When substitutional Pt at a top-layer Si site of Ni/Si-terminated NiSi(010) (b < a < c setting) is calculated with BEEF-vdW on rescaled rev-vdW-DF2 geometries (remark: the same calculation in rev-vdW-DF2 missed its lab check on pure metals), the substitution energy (Pt taken from solid Pt, Si returned to solid Si) is 0.28 eV and the segregation energy (from the like site 5.0 Å deep, negative if this site is favored) is -1.13 eV.

When C substituting for one Si atom in the topmost atomic layer of Si-terminated C54 TiSi$_{2}$(111) (axis convention a < b < c, C relaxes away from the substitutional site) is calculated with BEEF-vdW on rescaled rev-vdW-DF2 geometries (remark: the same calculation in rev-vdW-DF2 missed its lab check on pure metals; the clean surface is partly reconstructed), the substitution energy (C taken from gaseous CH4 minus 2 H2, Si returned to solid Si) is 2.28 eV and the segregation energy (from the like site 4.4 Å deep, negative if this site is favored) is -1.72 eV.

When Ge in place of one Mo atom 1.7 Å below the Si-terminated hexagonal MoSi2(10-11) surface (Ge relaxes off the site) is calculated with r2SCAN+rVV10 on rescaled rev-vdW-DF2 geometries (remark: the same calculation in rev-vdW-DF2 missed its lab check on pure metals), the substitution energy (Ge taken from solid Ge, Mo returned to solid Mo) is 2.05 eV and the segregation energy (from the like site 4.6 Å deep, negative if this site is favored) is -3.00 eV.

When a single hafnium solute atom on a substitutional site 4.4 Å below the (110) surface of molybdenum is calculated with BEEF-vdW on rescaled rev-vdW-DF2 geometries (remark: the same calculation in rev-vdW-DF2 missed its lab check on pure metals), the substitution energy (Hf taken from solid Hf, Mo returned to solid Mo) is -0.47 eV.

We ran r2SCAN+rVV10 on rescaled rev-vdW-DF2 geometries on Cl substituting for one Si atom at a depth of 1.9 Å in Si-terminated TaSi$_{2}$(10$\bar{1}$2) (off-site relaxation of Cl) (remark: the same calculation in rev-vdW-DF2 missed its lab check on pure metals; a host atom moved far off its site; metastable, as a structure with a displaced host atom lies lower) and found that its substitution energy (Cl taken from gaseous HCl minus ½ H2, Si returned to solid Si) is 1.89 eV and its segregation energy (from the like site 4.2 Å deep, negative if this site is favored) is -1.59 eV.

We ran r2SCAN+rVV10 on rescaled rev-vdW-DF2 geometries on Ag substituting for one Si atom 2.1 Å beneath the Ru/Si-terminated (110) surface of CsCl-type RuSi (remark: the same calculation in rev-vdW-DF2 missed its lab check on pure metals) and found that its substitution energy (Ag taken from solid Ag, Si returned to solid Si) is 3.33 eV and its segregation energy (from the like site 4.2 Å deep, negative if this site is favored) is 0.24 eV.

When In_Si in the topmost plane of tetragonal WSi$_{2}$(112) (Si termination) is calculated with rev-vdW-DF2 (remark: this method missed its lab check on pure metals), the substitution energy (In taken from gaseous InH3 minus 3/2 H2, Si returned to solid Si) is -2.27 eV and the segregation energy (from the like site 4.4 Å deep, negative if this site is favored) is -2.51 eV.

When In_Ru in RuAl(100) (Al-terminated, site depth 4.3 Å) is calculated with rev-vdW-DF2 (remark: this method missed its lab check on pure metals), the substitution energy (In taken from gaseous InH3 minus 3/2 H2, Ru returned to solid Ru) is -0.99 eV.

We ran r2SCAN+rVV10 on rescaled rev-vdW-DF2 geometries on I in place of one Ir atom 3.8 Å below the Ir(100) surface (remark: the same calculation in rev-vdW-DF2 missed its lab check on pure metals; the real surface reconstructs, unlike this one) and found that its substitution energy (I taken from gaseous HI minus ½ H2, Ir returned to solid Ir) is 4.87 eV.

When Ni-terminated δ-Ni$_{2}$Si(100) with Ag substituted for one Si atom 0.6 Å below the surface (b < a < c setting) is calculated with rev-vdW-DF2 (remark: this method missed its lab check on pure metals; the clean slab may be magnetic), the substitution energy (Ag taken from solid Ag, Si returned to solid Si) is 2.42 eV.

We ran r2SCAN+rVV10 on rescaled rev-vdW-DF2 geometries on a substitutional Br atom in the top layer of Ru(10$\bar{1}$0) (off-site relaxation of Br) (remark: the same calculation in rev-vdW-DF2 missed its lab check on pure metals; metastable, as the impurity lies lower away from the site) and found that its substitution energy (Br taken from gaseous HBr minus ½ H2, Ru returned to solid Ru) is -0.92 eV and its segregation energy (from the like site 4.6 Å deep, negative if this site is favored) is -5.58 eV.

We ran rev-vdW-DF2 on Al/Sc-terminated Al$_{3}$Sc(111) with one Sc atom 4.9 Å below the surface replaced by Cu (remark: this method missed its lab check on pure metals) and found that its substitution energy (Cu taken from solid Cu, Sc returned to solid Sc) is 2.56 eV.

When Ni in place of one Co atom 4.0 Å below the ferromagnetic Co(0001) surface is calculated with rev-vdW-DF2 (remark: this method missed its lab check on pure metals), the substitution energy (Ni taken from ferromagnetic solid Ni, Co returned to ferromagnetic solid Co) is -0.06 eV.

We ran RPBE on rescaled rev-vdW-DF2 geometries on a single silicon solute atom on a substitutional site 2.2 Å below the (110) surface of tungsten (remark: the same calculation in rev-vdW-DF2 missed its lab check on pure metals) and found that its substitution energy (Si taken from solid Si, W returned to solid W) is 0.65 eV and its segregation energy (from the like site 4.4 Å deep, negative if this site is favored) is 0.14 eV.

We ran rev-vdW-DF2 on Sb in place of one Cu atom 4.1 Å below the Cu(111) surface (remark: this method missed its lab check on pure metals) and found that its substitution energy (Sb taken from gaseous SbH3 minus 3/2 H2, Cu returned to solid Cu) is -0.73 eV.

We ran r2SCAN+rVV10 on rescaled rev-vdW-DF2 geometries on the MnP-type RhSi(011) slab with one C-for-Si substitution 1.4 Å from its Si-terminated surface (lattice parameters b < a < c, C moves off the lattice site on relaxation) (remark: the same calculation in rev-vdW-DF2 missed its lab check on pure metals) and found that its substitution energy (C taken from gaseous CH4 minus 2 H2, Si returned to solid Si) is 4.89 eV and its segregation energy (from the like site 4.2 Å deep, negative if this site is favored) is -0.39 eV.

When Co/Si-terminated CoSi(100) with one Si atom 3.0 Å below the surface replaced by H (H sits at the side of the vacancy, whose formation is included) is calculated with BEEF-vdW on rescaled rev-vdW-DF2 geometries (remark: the same calculation in rev-vdW-DF2 missed its lab check on pure metals; the clean slab may be magnetic), the substitution energy (H taken from gaseous ½ H2, Si returned to solid Si) is 2.30 eV.

When a single sulfur solute atom on a substitutional site 3.7 Å below the (100) surface of rhodium is calculated with RPBE on rescaled rev-vdW-DF2 geometries (remark: the same calculation in rev-vdW-DF2 missed its lab check on pure metals), the substitution energy (S taken from gaseous H2S minus H2, Rh returned to solid Rh) is 1.60 eV.

We ran r²SCAN on substitutional Cu on the Nb site in amorphous Ni$_{60}$Nb$_{40}$ (mean value over the sites sampled) (remark: not checked against measurements; a learned potential made the glass; only 2 sites gave a value) and found that its substitution energy (against bulk Cu and bulk Nb) is 0.69 eV.

We ran r2SCAN+rVV10 on rescaled rev-vdW-DF2 geometries on Mo substituting for one Si atom at a depth of 1.9 Å in Si-terminated NbSi$_{2}$(10$\bar{1}$2) (remark: the same calculation in rev-vdW-DF2 missed its lab check on pure metals) and found that its substitution energy (Mo taken from solid Mo, Si returned to solid Si) is 1.80 eV and its segregation energy (from the like site 4.1 Å deep, negative if this site is favored) is -0.52 eV.

When I substituting for one Si atom at a depth of 6.1 Å in Si-terminated CoSi$_{2}$(111) is calculated with rev-vdW-DF2 (remark: this method missed its lab check on pure metals; the thin clean slab is slightly more stable with its upper planes slid), the substitution energy (I taken from gaseous HI minus ½ H2, Si returned to solid Si) is 3.29 eV.

We ran rev-vdW-DF2 on Al-terminated γ-TiAl(110) with one Ti atom replaced by Si at a depth of 4.2 Å (orientation given in four-atom-cell notation) (remark: this method missed its lab check on pure metals) and found that its substitution energy (Si taken from solid Si, Ti returned to solid Ti) is 0.01 eV.

When Ga in place of one Ta atom in the top plane of the Ta(110) surface is calculated with BEEF-vdW on rescaled rev-vdW-DF2 geometries (remark: the same calculation in rev-vdW-DF2 missed its lab check on pure metals), the substitution energy (Ga taken from gaseous GaH3 minus 3/2 H2, Ta returned to solid Ta) is -2.31 eV and the segregation energy (from the like site 4.6 Å deep, negative if this site is favored) is -0.77 eV.

We ran RPBE on rescaled rev-vdW-DF2 geometries on Al/Co-terminated CoAl(110) with one Co atom 0.2 Å below the surface replaced by Ta (remark: the same calculation in rev-vdW-DF2 missed its lab check on pure metals) and found that its substitution energy (Ta taken from solid Ta, Co returned to ferromagnetic solid Co) is 1.47 eV.

When Zn_Al in RhAl(110) (Al/Rh-terminated, site depth 2.2 Å) is calculated with RPBE on rescaled rev-vdW-DF2 geometries (remark: the same calculation in rev-vdW-DF2 missed its lab check on pure metals), the substitution energy (Zn taken from solid Zn, Al returned to solid Al) is 1.24 eV and the segregation energy (from the like site 4.3 Å deep, negative if this site is favored) is 0.15 eV.

When Cu_Al in NiAl(110) (Al/Ni-terminated, site depth 4.2 Å) is calculated with rev-vdW-DF2 (remark: this method missed its lab check on pure metals), the substitution energy (Cu taken from solid Cu, Al returned to solid Al) is 1.08 eV.

We ran RPBE on rescaled rev-vdW-DF2 geometries on Mo substituting for one Sc atom at a depth of 4.8 Å in Sc-terminated ScSi(010) (axes c < a < b) (remark: the same calculation in rev-vdW-DF2 missed its lab check on pure metals; run without spin, though it may be magnetic) and found that its substitution energy (Mo taken from solid Mo, Sc returned to solid Sc) is 1.45 eV.